First-principles data

We ran r2SCAN-D4//ωB97X-D3(BJ) on the reaction PH(OH)(g) + e⁻ → P(OH)(g) + H⁻(g) (remark: not checked against measurements) and found that its thermochemical reaction threshold ΔE(0 K) is 2.38 eV.
We ran r2SCAN+rVV10 on polar orthorhombic (Pca21) ZrO2 with Ga on 3.12% of the cation sites and Nb on 3.12% of the cation sites (stress-free, one quasi-random Zr30GaNbO64 cell, lowest unconstrained path found for polarization reversal in 32 formula units) and found that its transition-state cell volume normalized per cation site is 33.84 Å3 and its calculated bandgap energy (at the transition state) is 3.80 eV.
We ran r2SCAN-D4/SMD//B3LYP-D4 on the aqueous cleavage of the Si-C bond of Si(OH)3-CH2SiH3 (a cluster model of SiC or SiCO) by H3PO4 (3 further explicit waters, etchant at 1 mol/L, an alternative to the lowest path found, direct path with no adduct) (remark: this method missed its lab check) and found that its overall free-energy barrier ΔG‡ (25 °C, largest climb from the reactants or any earlier minimum) is 137.6 kJ/mol.
We ran PBEsol on rescaled r2SCAN geometries on a free-standing 0.4 nm thick (010) film of Ru2Si (space group Pnma) (2 atomic layers) (remark: this method missed its lab check on elements' work functions) and found that its electron work function is 4.80 eV.
We ran DFT (r2SCAN) on a Ga atom (bonded to 5 O; 3.44 Å from the defect) at interstitial H (charge -1; as H on metal; nearest metals In at 1.8 Å, Ga at 2.1 Å, In at 2.3 Å, Ga at 3.3 Å and In at 3.4 Å) in amorphous In-Ga oxide (In:Ga = 1:1) (remark: such values missed their lab check; a learned potential made the glass; usually not the lowest form at this charge) and found that its ⁷¹Ga quadrupolar coupling constant C_Q is -8.4 MHz and its asymmetry parameter of the nuclear quadrupole interaction is 0.52.
We ran LC-ωPBE-D3(BJ)/SMD//B3LYP-D4 on the aqueous cleavage of the Ti-N bond of Ti(OH)3-NH2 (a cluster model of the oxidised surface of a nitride of Ti) by HF (3 further explicit waters, etchant at 1 mol/L, a path on which the metal first binds the new group) (remark: this method missed its lab check; includes the metal's uptake of water; the metal may hold too few waters) and found that its ΔGRC relative to isolated reactants (T = 25 °C) is -8.4 kJ/mol, its free energy of the Ti–F bond-forming transition state TS1 relative to the isolated reactants at 25 °C is 16.3 kJ/mol, its relative Gibbs energy ΔG of the intermediate (bond uncleaved, incoming non-water group bound to the metal, 25 °C, separated reactants as zero) is -42.5 kJ/mol, its Gibbs energy at 25 °C of the second transition state, where the titanium–nitrogen bond breaks, referenced to infinitely separated reactants is -6.1 kJ/mol and its Gibbs free energy change from the separated reactants to the product complex at 25 °C is -44.3 kJ/mol.
We ran ωB97M-V//ωB97X-D3(BJ) on gaseous Si(SiH3)F2 (name: difluoro(silyl)silicon) (remark: not checked against measurements) and found that its IP_vert is 8.37 eV, its vertical electron affinity (VEA) is 1.34 eV, its adiabatic electron affinity is 2.05 eV and its anion vertical electron detachment energy (VEDE) is 2.51 eV.
We ran transition-state theory on optB88-vdW//r2SCAN+rVV10 on the reaction [C4H7O2]* + MoO2Cl2 → Cl* + [C4H7O2]MoO2Cl at a full inhibitor layer of butanoic acid (bound by nPrCOOH + NH2* → C4H7O2* + NH3; 4.3 per nm²), less one molecule per cell, on amorphous Si3N4 with 4.3 NH2 and 4.3 NH per nm² (1.16 nm² cell, gas at 10 Pa) (remark: not checked against measurements; an unconfirmed saddle; its edge-sharing tetrahedra may be unusually reactive; one patch of a glass that a learned potential made; the slab has a lower form; with estimated vibrations) and found that its log10 of the surface reaction rate constant relative to the adsorbed state, k in s⁻¹, T = 400 °C is 0.4.
When As-substituted Si (Fd-3m, dopant site fraction 3.12%, dopant density 1.5×10²¹ cm⁻³) (periodic array of neutral dopants, at the undoped r2SCAN lattice, no spin-orbit coupling) is calculated with DFT (r2SCAN) (remark: the same calculation in HSE06 missed its lab check), the calculated carrier-induced bandgap shift at matched electron density (undoped host, uniform neutralising background) is -0.016 eV, the conductivity effective mass of the undoped host with an equal electron concentration in jellium is 0.368 m0 and the unscreened ωp of the jellium-compensated pristine host at equal electron concentration is 2.41 eV.
When an O atom (bonded to 3 In at 2.08 to 2.14 Å) in am-In2O3 (defect-free, quenched sample 2) is calculated with DFT (r2SCAN) (remark: such values missed their lab check; a learned potential made the glass), the C_Q(¹⁷O) is 5.53 MHz and the asymmetry parameter of the nuclear quadrupole interaction is 0.05.
When an O vacancy with two H inside, in amorphous InGaZnO (cation ratio In:Ga:Zn = 1:3:2) (mean over sites, Fermi level at the conduction band minimum, against ½O2 and ½H2) is calculated with HSE06 (relaxed in HSE06) (remark: a learned potential made the glass; not checked against measurements), the formation energy at charge +2 is 3.52 eV and the formation energy at charge 0 is 4.07 eV.
We ran transition-state theory on PBE0-D3(BJ) on the gas-phase reaction Si2H6 + HF → SiH3F + SiH4 (remark: not checked against measurements; the barrier from the reactants' complex may be much higher) and found that its log10 of the rate per molecule in s⁻¹ at a co-reactant partial pressure of 100 Pa and 200 °C is -11.8, its log10 of the rate per molecule in s⁻¹ at a co-reactant partial pressure of 100 Pa and 300 °C is -9.1 and its log10 of the rate per molecule in s⁻¹ at a co-reactant partial pressure of 100 Pa and 400 °C is -7.2.
We ran B3LYP-D4/C-PCM on the third transition state in the aqueous cleavage of the Si-O bond of SiF3-OSi(NH2)3 (a cluster model of silicon oxynitride) by water (helped by H3PO4) (3 further explicit waters, etchant at 1 mol/L, associative path; at this point: H transfer) and found that its interatomic distance r(Si-O) for the bond to the departing group is 1.769 Å and its imag. freq. (abs. value) is 528 cm⁻¹.
When an O atom (bonded to 2 In and 1 Zn at 1.99 to 2.11 Å) in low-density amorphous InGaZnO4 (5.24 g/cm³) (defect-free, quenched sample 3) is calculated with HSE06 on r2SCAN geometries (remark: such values missed their lab check; a learned potential made the glass), the C_Q(¹⁷O) is 3.52 MHz.
When one W atom on free-standing graphene with a divacancy whose 4 rim atoms each carry one H is calculated with r2SCAN+rVV10 (remark: this method missed its lab check), the saddle-point energy for permeation relative to the free atom is 0.15 eV, the ΔETS for passing through the sheet (ref. bulk W) is 8.51 eV and the energy at the through-sheet saddle point with respect to an adatom on the defect-free sheet is 0.74 eV.
When a substitutional Ti impurity at the Hf site adjacent to a missing O atom in monoclinic hafnia (charge -2, spin 1, on the O site with 4 Hf at a mean 2.20 Å, about C1 symmetry, nucleus: Hf with 6 O at 2.05 to 2.26 Å, 3.25 Å from the atom with the most spin) is calculated with PBEsol on HSE06 geometries (remark: hardly checked against measurements for such a metal; the isotropic part lacks core polarization), the isotropic component of the ¹⁷⁷Hf hyperfine tensor is -9.33 MHz and the axial part (A∥ − A_iso)/2 of the ¹⁷⁷Hf hyperfine tensor is 1.22 MHz.
We ran hybrid DFT (HSE06) on a substitutional Mn impurity at the Sn site in cassiterite (tin dioxide) (in its lowest form at each charge) (remark: not checked against measurements) and found that its charge-state transition level (0/-1) referenced to the VBM is 2.42 eV, its pressure coefficient of ε(0/-1) − EV is 40 meV/GPa and its ∂(E_CBM − ε(0/-1))/∂P is 15 meV/GPa.
We ran r2SCAN+rVV10 on rescaled rev-vdW-DF2 geometries on substitutional W on one Si site 1.5 Å below the Si-terminated IrSi(011) surface (axes b < a < c) (remark: the same calculation in rev-vdW-DF2 missed its lab check on pure metals; a whole plane shifted sideways, so it may depend on the slab's size; reference state: a whole plane shifted sideways, so it may depend on the slab's size) and found that its segregation energy ΔE_seg referenced to a like site 4.5 Å beneath the surface (negative values favour this site) is -0.01 eV.
When oxygen interstitial defect in a-In-Zn-O, In/Zn = 1/1 (at a site where it rests at charge 0 as a peroxide ion, with O bonded to Zn at 1.96 Å, In at 2.13 Å, and O bonded to Zn at 1.92 Å, In at 2.35 Å) is calculated with DFT (r2SCAN) (remark: a learned potential made the glass; not checked against measurements, and a related check on crystals missed; one site in one model), the charge-state transition level (0/-2) referenced to the VBM is 0.17 eV.
We ran rev-vdW-DF2 on the reaction MoO(NH2)Cl2* → MoOCl2* + NH2* on Mo/N-terminated β-Mo2N(001) (remark: this method missed its lab check) and found that its activation barrier relative to the adsorbed reactant is 1.25 eV.
We ran ωB97M(2)//PBE0-D3(BJ) on the gas-phase reaction Al(N(CH3)2)2(dmap) → AlH(N(CH3)2)(dmap) + CH3NCH2 (dmap: 1-dimethylamino-2-propoxide) (remark: not checked against measurements) and found that its molar enthalpy of reaction at 298 K is 160.5 kJ/mol.
When the second intermediate in the aqueous cleavage of the Si-Si bond of Si(OSiH3)3-SiH3 (a cluster model of silicon under its native oxide) by F⁻ (3 further explicit waters, etchant at 1 mol/L, associative path; at this point: with the bond broken and a new group on the center) is calculated with B3LYP-D4/C-PCM, the r(Si–Si_leaving) is 4.106 Å, the new-bond length d(Si–F) is 1.607 Å and the angle of the new bond relative to the bond to the leaving group is 168 deg.
We ran HSE06 on r2SCAN geometries on an O atom (bonded to 1 In, 1 Ga and 1 Zn; to 2 In, 1 Ga and 1 Zn without the defect; 3.11 Å from the defect) at an O vacancy holding one H (charge +1; as H on metal; the missing O was bonded to 2 In, 1 Ga and 1 Zn; nearest metals In at 2.1 Å, Ga at 2.1 Å, In at 2.2 Å, Zn at 2.4 Å and Zn at 3.4 Å) in a-In–Ga–Zn–O with cation ratio In:Ga:Zn = 4:1:1 (remark: such values missed their lab check; a learned potential made the glass) and found that its C_Q(¹⁷O) is 3.67 MHz.
We ran rev-vdW-DF2 on the sublimation Ti2(C6H15NSi)2(NMe2)4(s) → Ti2(C6H15NSi)2(NMe2)4(g) (C6H15NSi has SMILES CC[Si]([N-2])(CC)CC) (molecular crystal, space group P21/c, 2 formula units per primitive cell) (remark: this method missed its lab check on differences between like compounds) and found that its change in zero-point vibrational energy (ZPVE) upon sublimation is -0.5 kJ/mol.